First-principles data

PdSnP in P21/c by r2SCAN -> 4d orbital population per Pd atom (occupied states) 9.1, centroid of the occupied Pd 4d PDOS (EF = 0) -4.21 eV, 5s orbital population per Sn atom (occupied states) 1.5, centroid of the occupied Sn 5s PDOS (EF = 0) -7.08 eV, 5p orbital population per Sn atom (occupied states) 2.3, centroid of the occupied Sn 5p PDOS (EF = 0) -3.34 eV
K2BiWO4(PO4) in Ibca by r2SCAN -> 3p orbital population per K atom (occupied states) 6.0, centre of gravity of the occupied K 3p states with respect to the top of the valence band -11.38 eV, 6s orbital population per Bi atom (occupied states) 1.9, centre of gravity of the occupied Bi 6s states with respect to the top of the valence band -7.37 eV, 6p orbital population per Bi atom (occupied states) 1.1, centre of gravity of the occupied Bi 6p states with respect to the top of the valence band -4.16 eV
Ti2BiAs in P63/mmc by r2SCAN -> 4s orbital population per As atom (occupied states) 1.6, centroid of the occupied As 4s PDOS (EF = 0) -11.84 eV, 4p orbital population per As atom (occupied states) 3.9, centroid of the occupied As 4p PDOS (EF = 0) -3.94 eV
K2TlLaO4 in P2/m by r2SCAN -> 3p orbital population per K atom (occupied states) 5.9, centre of gravity of the occupied K 3p states with respect to the top of the valence band -12.24 eV, 6s orbital population per Tl atom (occupied states) 0.9, centre of gravity of the occupied Tl 6s states with respect to the top of the valence band -4.82 eV, 6p orbital population per Tl atom (occupied states) 0.7, centre of gravity of the occupied Tl 6p states with respect to the top of the valence band -2.06 eV
ordered RhGe0.5Si0.5 in P21/m by r2SCAN -> 3p orbital population per Si atom (occupied states) 2.6, centroid of the occupied Si 3p PDOS (EF = 0) -4.14 eV
LaAlUO6 in P-31c by r2SCAN -> 6d orbital population per U atom (occupied states) 1.6, centre of gravity of the occupied U 6d states with respect to the top of the valence band -3.43 eV, 5f orbital population per U atom (occupied states) 2.4, centre of gravity of the occupied U 5f states with respect to the top of the valence band -1.85 eV, 2p orbital population per O atom (occupied states) 4.7, centre of gravity of the occupied O 2p states with respect to the top of the valence band -2.19 eV
AgP2HS6 in C2/c by r2SCAN -> 4d orbital population per Ag atom (occupied states) 9.8, centre of gravity of the occupied Ag 4d states with respect to the top of the valence band -2.80 eV, 3p orbital population per P atom (occupied states) 2.8, 1s orbital population per H atom (occupied states) 0.6, centre of gravity of the occupied H 1s states with respect to the top of the valence band -6.26 eV, 3p orbital population per S atom (occupied states) 4.5
C6H3ClF3NO in P21/c by r2SCAN+rVV10 -> 2p orbital population per N atom (occupied states) 3.5, centre of gravity of the occupied N 2p states with respect to the top of the valence band -6.28 eV, 3p orbital population per Cl atom (occupied states) 5.0, centre of gravity of the occupied Cl 3p states with respect to the top of the valence band -3.25 eV, 2p orbital population per F atom (occupied states) 5.1, centre of gravity of the occupied F 2p states with respect to the top of the valence band -6.05 eV
TiFeCuGa in F-43m by r2SCAN -> 4s orbital population per Ga atom (occupied states) 1.2, centroid of the occupied Ga 4s PDOS (EF = 0) -7.45 eV, 4p orbital population per Ga atom (occupied states) 2.9, centroid of the occupied Ga 4p PDOS (EF = 0) -3.38 eV
Ba2Sr2Bi2O in I4/mmm by r2SCAN+rVV10 -> 5p orbital population per Ba atom (occupied states) 6.0, centre of gravity of the occupied Ba 5p states with respect to the top of the valence band -13.60 eV, 6s orbital population per Bi atom (occupied states) 1.8, centre of gravity of the occupied Bi 6s states with respect to the top of the valence band -9.66 eV, 6p orbital population per Bi atom (occupied states) 4.9, centre of gravity of the occupied Bi 6p states with respect to the top of the valence band -1.14 eV
Sc9Sn3N2 in P-3m1 by r2SCAN -> 3d orbital population per Sc atom (occupied states) 1.8, centroid of the occupied Sc 3d PDOS (EF = 0) -2.07 eV, 5s orbital population per Sn atom (occupied states) 1.4, centroid of the occupied Sn 5s PDOS (EF = 0) -8.32 eV, 5p orbital population per Sn atom (occupied states) 3.4, centroid of the occupied Sn 5p PDOS (EF = 0) -2.92 eV
Dy5Mo2O12 in C2 by r2SCAN+U -> 5d orbital population per Dy atom (occupied states) 1.2, centre of gravity of the occupied Dy 5d states with respect to the top of the valence band -3.80 eV, 4d orbital population per Mo atom (occupied states) 3.7, centre of gravity of the occupied Mo 4d states with respect to the top of the valence band -4.62 eV, 2p orbital population per O atom (occupied states) 4.9, centre of gravity of the occupied O 2p states with respect to the top of the valence band -3.53 eV
Cu2MgIn2S5 in Cm by r2SCAN -> 3d orbital population per Cu atom (occupied states) 9.8, centre of gravity of the occupied Cu 3d states with respect to the top of the valence band -1.71 eV, 5s orbital population per In atom (occupied states) 1.0, centre of gravity of the occupied In 5s states with respect to the top of the valence band -7.47 eV, 5p orbital population per In atom (occupied states) 1.5, 3p orbital population per S atom (occupied states) 4.9
RuPd8 in I4/mmm by r2SCAN -> 4d orbital population per Ru atom (occupied states) 6.9, centroid of the occupied Ru 4d PDOS (EF = 0) -2.93 eV, 4d orbital population per Pd atom (occupied states) 9.3, centroid of the occupied Pd 4d PDOS (EF = 0) -2.72 eV
LaMgSn6 in P4/mmm by r2SCAN -> 5p orbital population per Sn atom (occupied states) 2.5, centroid of the occupied Sn 5p PDOS (EF = 0) -3.06 eV
Ag7AlF12 in P-1 by r2SCAN -> 4d orbital population per Ag atom (occupied states) 9.7, centre of gravity of the occupied Ag 4d states with respect to the top of the valence band -1.56 eV, 3p orbital population per Al atom (occupied states) 0.5, centre of gravity of the occupied Al 3p states with respect to the top of the valence band -5.33 eV, 2p orbital population per F atom (occupied states) 5.7, centre of gravity of the occupied F 2p states with respect to the top of the valence band -4.05 eV
Rh4CuAl3 in Pmmm by r2SCAN -> 4d orbital population per Rh atom (occupied states) 8.5, centroid of the occupied Rh 4d PDOS (EF = 0) -2.83 eV, 3d orbital population per Cu atom (occupied states) 9.7, centroid of the occupied Cu 3d PDOS (EF = 0) -2.45 eV, 3p orbital population per Al atom (occupied states) 2.0, centroid of the occupied Al 3p PDOS (EF = 0) -4.23 eV
La12Fe5C15 in P-62m by r2SCAN -> 5d orbital population per La atom (occupied states) 2.0, centroid of the occupied La 5d PDOS (EF = 0) -2.94 eV, 4f orbital population per La atom (occupied states) 0.2, centroid of the occupied La 4f PDOS (EF = 0) -2.26 eV, 3d orbital population per Fe atom (occupied states) 6.6, centroid of the occupied Fe 3d PDOS (EF = 0) -2.88 eV
AgCl3 in R-3m by r2SCAN+rVV10 -> 4d orbital population per Ag atom (occupied states) 9.9, centre of gravity of the occupied Ag 4d states with respect to the top of the valence band -2.28 eV, 3p orbital population per Cl atom (occupied states) 5.2, centre of gravity of the occupied Cl 3p states with respect to the top of the valence band -3.09 eV
C5H5NO3S in P21/c by r2SCAN+rVV10 -> 2p orbital population per N atom (occupied states) 3.5, centre of gravity of the occupied N 2p states with respect to the top of the valence band -6.61 eV, 3p orbital population per S atom (occupied states) 1.6, centre of gravity of the occupied S 3p states with respect to the top of the valence band -6.39 eV
Hf3Ru4Sn in Pmmm by r2SCAN -> 5p orbital population per Sn atom (occupied states) 2.7, centroid of the occupied Sn 5p PDOS (EF = 0) -4.46 eV
Na6ZnBr6Cl2 in Fm-3m by r2SCAN+rVV10 -> 3d orbital population per Zn atom (occupied states) 10, centre of gravity of the occupied Zn 3d states with respect to the top of the valence band -5.10 eV, 4p orbital population per Br atom (occupied states) 5.7, centre of gravity of the occupied Br 4p states with respect to the top of the valence band -1.08 eV, 3p orbital population per Cl atom (occupied states) 5.8, centre of gravity of the occupied Cl 3p states with respect to the top of the valence band -1.22 eV
Ta4W2Ga3C3 in C2/c by r2SCAN -> 5d orbital population per Ta atom (occupied states) 3.9, centroid of the occupied Ta 5d PDOS (EF = 0) -3.87 eV, 5d orbital population per W atom (occupied states) 4.9, centroid of the occupied W 5d PDOS (EF = 0) -3.85 eV, 4s orbital population per Ga atom (occupied states) 1.1, centroid of the occupied Ga 4s PDOS (EF = 0) -7.16 eV
CaMnIn4O8 in R3m by r2SCAN+U -> 2p orbital population per O atom (occupied states) 5.0, centroid of the occupied O 2p PDOS (EF = 0) -3.57 eV
C20H31N8O11V3Zn2 in P1 by r2SCAN+rVV10 -> 2p orbital population per O atom (occupied states) 4.9, centre of gravity of the occupied O 2p states with respect to the top of the valence band -2.64 eV, 2p orbital population per N atom (occupied states) 3.5, centre of gravity of the occupied N 2p states with respect to the top of the valence band -5.05 eV, 1s orbital population per H atom (occupied states) 0.7, centre of gravity of the occupied H 1s states with respect to the top of the valence band -5.73 eV
Sc5Rh6Al in Immm by r2SCAN -> 3d orbital population per Sc atom (occupied states) 1.8, centroid of the occupied Sc 3d PDOS (EF = 0) -2.84 eV, 4d orbital population per Rh atom (occupied states) 8.4, centroid of the occupied Rh 4d PDOS (EF = 0) -3.00 eV, 3p orbital population per Al atom (occupied states) 2.3, centroid of the occupied Al 3p PDOS (EF = 0) -3.58 eV
ThSi2-type ErSi2 by r2SCAN -> 5d orbital population per Er atom (occupied states) 2.3, centroid of the occupied Er 5d PDOS (EF = 0) -3.27 eV, 3p orbital population per Si atom (occupied states) 2.9, centroid of the occupied Si 3p PDOS (EF = 0) -4.46 eV
C16H16N2O2S in P-1 by r2SCAN+rVV10 -> 2p orbital population per N atom (occupied states) 3.6, centre of gravity of the occupied N 2p states with respect to the top of the valence band -6.38 eV, 3p orbital population per S atom (occupied states) 4.4, centre of gravity of the occupied S 3p states with respect to the top of the valence band -1.35 eV
La5Si2Te in I4/mcm by r2SCAN -> 5s orbital population per Te atom (occupied states) 1.6, centroid of the occupied Te 5s PDOS (EF = 0) -12.23 eV, 5p orbital population per Te atom (occupied states) 4.3, centroid of the occupied Te 5p PDOS (EF = 0) -4.11 eV
LiPO2F2 in C2/c by r2SCAN -> 3p orbital population per P atom (occupied states) 1.0, centre of gravity of the occupied P 3p states with respect to the top of the valence band -4.64 eV, 2p orbital population per O atom (occupied states) 5.1, centre of gravity of the occupied O 2p states with respect to the top of the valence band -1.79 eV, 2p orbital population per F atom (occupied states) 5.5, centre of gravity of the occupied F 2p states with respect to the top of the valence band -4.40 eV
C16H13ClO2S in P-1 by r2SCAN+rVV10 -> 3p orbital population per S atom (occupied states) 2.8, centre of gravity of the occupied S 3p states with respect to the top of the valence band -5.28 eV, 3p orbital population per Cl atom (occupied states) 5.1, centre of gravity of the occupied Cl 3p states with respect to the top of the valence band -3.45 eV
FePd6In in P4/mmm by r2SCAN -> 3d orbital population per Fe atom (occupied states) 6.3, centroid of the occupied Fe 3d PDOS (EF = 0) -4.08 eV, 4d orbital population per Pd atom (occupied states) 9.3, centroid of the occupied Pd 4d PDOS (EF = 0) -2.73 eV, 5s orbital population per In atom (occupied states) 1.1, centroid of the occupied In 5s PDOS (EF = 0) -5.99 eV